DFT results

formula  space group  system  functional  result
DyNiZn  Pnma, No. 62  -  r²SCAN  density 9.17 g/cm³; energy above competing phases -9 meV/atom; states at Fermi level 0.54 per eV per atom
LaAuTe2  P-42_1m, No. 113  NM calculation  r²SCAN  density 7.55 g/cm³; cohesive energy 4.07 eV/atom
NiRhF6  R-3, No. 148  -  r2SCAN+U  density 4.81 g/cm³; energy above competing phases -41 meV/atom
HoTiSi  P4/nmm, No. 129  -  r²SCAN  density 6.57 g/cm³; energy above competing phases -36 meV/atom; states at Fermi level 0.41 per eV per atom
ZrAsTe  Immm, No. 71  -  r2SCAN+rVV10  density 6.85 g/cm³; energy above competing phases -13 meV/atom; cohesive energy 4.89 eV/atom; states at Fermi level 0.11 per eV per atom
YMoC2  Pnma, No. 62  -  r²SCAN  density 6.66 g/cm³; energy above competing phases 29 meV/atom; cohesive energy 6.61 eV/atom; states at Fermi level 0.33 per eV per atom
GdBiO3  Pnma  -  r²SCAN  density 8.83 g/cm³; energy above competing phases 66 meV/atom; cohesive energy 5.43 eV/atom
Zr2N2S  P-3m1  -  r²SCAN  density 5.52 g/cm³; energy above competing phases 11 meV/atom; cohesive energy 6.75 eV/atom